DFT results

Formula & Space group & Method & Result \\
\hline
Mn3OF5 & C2/m & r²SCAN+U shifted to the HSE06 gap & refractive index at 589 nm (at 4° from a) 1.47; refractive index at 589 nm (along b) 1.44; refractive index at 589 nm (nearly perpendicular to the ab plane) 2.57 \\
KCuTiSe$_{2}$S & P2$_{1}$/m, no. 11 & r²SCAN + SOC & r2SCAN gap with the coupling 0.08 eV \\
CrRh$_{9}$Ir$_{2}$ & P4/mmm, no. 123 & r2SCAN & mean Bader basin volume (Cr) 9.7 Å³; mean Bader basin volume (Rh) 13.9 Å³; mean Bader basin volume (Ir) 15.3 Å³ \\
VCu$_{3}$Zn$_{2}$ & P4/mmm, no. 123 & r2SCAN & mean Bader basin volume (V) 11.4 Å³; mean Bader basin volume (Cu) 13.2 Å³; mean Bader basin volume (Zn) 12.2 Å³ \\
ordered Hg$_{0.5}$Zn$_{0.5}$Te & P$\bar{4}$m2, no. 115 & r²SCAN+rVV10 shifted to the HSE06 gap & computed onset above band gap 0.05 eV; onset of direct absorption at 10 per μm 2.24 eV; direct absorption at 589 nm 7.4 per μm; efficiency of an ideal solar cell 0.5 μm thick by direct absorption 28.8 % \\
Ba2La3Si3O12F & P63/m & r2SCAN & electrons per atom (filled shells, Ba 5p) 5.9; band centre from the valence band top (filled shells, Ba 5p) -9.98 eV; electrons per atom (filled shells, La 5d) 1.1; band centre from the valence band top (filled shells, La 5d) -2.60 eV; electrons per atom (filled shells, La 4f) 0.2; band centre from the valence band top (filled shells, La 4f) -1.64 eV \\
Rb3GdBr2Cl4 & C2 & r²SCAN+rVV10 & other spins edge below the valence band top 0.03 eV; other spins edge above the conduction band bottom 1.12 eV \\
Cs$_{2}$NbNiS$_{4}$ & Fddd, no. 70 & r²SCAN+rVV10 & electrons per atom (filled shells, Cs 5p) 6.0; band centre from the valence band top (filled shells, Cs 5p) -8.60 eV; electrons per atom (filled shells, Ni 3d) 8.6; band centre from the valence band top (filled shells, Ni 3d) -1.83 eV; electrons per atom (filled shells, Nb 4d) 4.0; electrons per atom (filled shells, S 3p) 4.7 \\
Rb$_{6}$I$_{5}$Cl & C2/m, no. 12 & r²SCAN+rVV10 & volume 46 Å³/atom \\
Ag$_{8}$Te & I4/mmm, no. 139 & r2SCAN & states at the Fermi level 0.27 per eV per atom \\
SrHg$_{4}$F$_{10}$ & I4/m, no. 87 & r2SCAN & distance to the next valence band 0.00 eV \\
La$_{8}$Ag$_{2}$Zn & C2/m, no. 12 & r2SCAN & states at the Fermi level 1.12 per eV per atom \\